Computed values

- MgAl2S4 on SnS2: r2SCAN+rVV10 interface binding energy 12.2 meV/Å^2, van der Waals gap 3.49 Å, dipole-induced potential step at the interface -0.0489 eV
- rhombohedral AlLaO$_3$, partner: Ni(111): r2SCAN r²SCAN adhesion energy per unit area on nickel (111) 0.93 J/m2
- K(110)/HgIn(01$\bar{1}$2): r2SCAN+rVV10 work of interfacial separation 0.846 J/m2, minimum distance across the interface d$_{min}$ 3.35 Å, work function difference (K minus HgIn) -1.68 eV
- SiO$_2$(001) (P4$_1$2$_1$2)/MnS(100) junction: r2SCAN+rVV10 with HSE06 band edges VBM of SiO$_2$ relative to MnS -3.40 eV, CBM of SiO$_2$ relative to MnS 1.34 eV